- Fe2AsCl (space group P4mm), 2D slab, 1 layer: rev-vdW-DF2 density of electronic states g(E) within roughly 0.2 eV on either side of the Fermi level 0.467 states/eV per atom, spin polarization P close to the Fermi level 36.65 %, max. atomic spin moment m_s 2.290 μ_B
- (10-10) delafossite CuScO2 surface (space group R-3m), 4.6 Å film: PBEsol surface formation energy 2.15 J/m2